First-principles data

RPBE at r2SCAN's lattice predicts that vanadium substituting for silicon adjacent to sulfur substituting for carbon in 4H-SiC (P6<sub>3</sub>mc) (4H polytype, charge +1, C3v symmetry, atom: the defect's S, with 3 Si and 1 V as neighbours) has a single-atom (Einstein) wavenumber (stiffest axis, with all other atoms held) of 399 cm-1.
RPBE predicts that a nitrogen-on-boron antisite adjacent to magnesium substituting for boron in hexagonal BN (at the measured lattice, charge +1, C1 symmetry, atom: the defect's N, with 3 N as neighbours) has a single-atom (Einstein) wavenumber (stiffest axis, with all other atoms held) of 1167 cm-1.
DFT-r2SCAN gives magnesium substituting for gallium adjacent to iron substituting for gallium in α-GaN (charge -1, Cs symmetry, atom: the defect's Mg, with 4 N as neighbours) a single-atom (Einstein) wavenumber (stiffest axis, with all other atoms held) of 405 cm-1, a single-atom (Einstein) wavenumber (middle axis, with all other atoms held) of 397 cm-1 and a single-atom (Einstein) wavenumber (softest axis, with all other atoms held) of 380 cm-1.
DFT-r2SCAN gives sulfur substituting for oxygen adjacent to lutetium substituting for hafnium in baddeleyite-type HfO<sub>2</sub> (charge +3, at a 3-fold site of O, C1 symmetry, atom: the defect's S, with 2 O, 3 Hf and 1 Lu as neighbours) a single-atom (Einstein) wavenumber (stiffest axis, with all other atoms held) of 597 cm-1, a single-atom (Einstein) wavenumber (middle axis, with all other atoms held) of 512 cm-1 and a single-atom (Einstein) wavenumber (softest axis, with all other atoms held) of 430 cm-1.
DFT-r2SCAN predicts that C on O's site next to Si on Al's site in α-Al2O3 (R-3c) (charge +1, C1 symmetry, atom: the defect's C, with 1 Si and 3 Al as neighbours) has a single-atom (Einstein) wavenumber (stiffest axis, with all other atoms held) of 847 cm-1, a single-atom (Einstein) wavenumber (middle axis, with all other atoms held) of 589 cm-1 and a single-atom (Einstein) wavenumber (softest axis, with all other atoms held) of 446 cm-1.
DFT-r2SCAN predicts that hydrogen in an interstitial position adjacent to lanthanum substituting for hafnium in ZrHfO<sub>4</sub> (Pc) (polar orthorhombic phase, Hf and Zr in alternate (001) planes, charge -2, C1 symmetry, atom: the defect's H, with 1 Zr, 1 Hf, 5 O and 1 La as neighbours) has a single-atom (Einstein) wavenumber (stiffest axis, with all other atoms held) of 1461 cm-1, a single-atom (Einstein) wavenumber (middle axis, with all other atoms held) of 1129 cm-1 and a single-atom (Einstein) wavenumber (softest axis, with all other atoms held) of 1105 cm-1.
DFT-r2SCAN predicts that a substitutional sulfur dopant adjacent to a substitutional oxygen dopant in diamond (C) (charge +1, Cs symmetry, atom: the defect's S, with 3 C as neighbours) has a single-atom (Einstein) wavenumber (stiffest axis, with all other atoms held) of 640 cm-1, a single-atom (Einstein) wavenumber (middle axis, with all other atoms held) of 625 cm-1 and a single-atom (Einstein) wavenumber (softest axis, with all other atoms held) of 515 cm-1.
RPBE at r2SCAN's lattice predicts that phosphorus substituting for oxygen in wurtzite ZnO (P6<sub>3</sub>mc) (charge -1, C3v symmetry, atom: the defect's P, with 4 Zn as neighbours) has a single-atom (Einstein) wavenumber (stiffest axis, with all other atoms held) of 377 cm-1.
DFT-PBEsol gives chlorine substituting for selenium adjacent to chlorine substituting for selenium in 2H-WSe<sub>2</sub> (P6<sub>3</sub>/mmc) (2H polytype, at the measured lattice, charge 0, D3h symmetry, atom: one of the defect's two Cl, with 3 W as neighbours) (remark: the structure may be metastable in r2SCAN) a single-atom (Einstein) wavenumber (stiffest axis, with all other atoms held) of 242 cm-1.
DFT-r2SCAN predicts that C on P's site next to a vacancy of P in zinc-blende InP (F-43m) (charge 0, C1 symmetry, atom: the defect's C, with 4 In as neighbours) has a single-atom (Einstein) wavenumber (stiffest axis, with all other atoms held) of 551 cm-1, a single-atom (Einstein) wavenumber (middle axis, with all other atoms held) of 517 cm-1 and a single-atom (Einstein) wavenumber (softest axis, with all other atoms held) of 467 cm-1.
PBEsol at r2SCAN's lattice gives a nitrogen-on-oxygen antisite in sinoite (Si<sub>2</sub>N<sub>2</sub>O) (charge +1, Cs symmetry, atom: the defect's N, with 2 Si as neighbours) a single-atom (Einstein) wavenumber (stiffest axis, with all other atoms held) of 981 cm-1.
DFT-r2SCAN gives scandium substituting for aluminum adjacent to carbon substituting for nitrogen in wurtzite AlN (P6<sub>3</sub>mc) (charge +3, C1 symmetry, atom: the defect's C, with 1 N, 2 Al and 1 Sc as neighbours) a single-atom (Einstein) wavenumber (stiffest axis, with all other atoms held) of 902 cm-1, a single-atom (Einstein) wavenumber (middle axis, with all other atoms held) of 669 cm-1 and a single-atom (Einstein) wavenumber (softest axis, with all other atoms held) of 428 cm-1.
DFT-r2SCAN predicts that tin substituting for indium adjacent to nitrogen substituting for oxygen in bixbyite In<sub>2</sub>O<sub>3</sub> (Ia-3) (charge 0, C1 symmetry, atom: the defect's N, with 1 Sn and 3 In as neighbours) has a single-atom (Einstein) wavenumber (stiffest axis, with all other atoms held) of 675 cm-1, a single-atom (Einstein) wavenumber (middle axis, with all other atoms held) of 539 cm-1 and a single-atom (Einstein) wavenumber (softest axis, with all other atoms held) of 493 cm-1.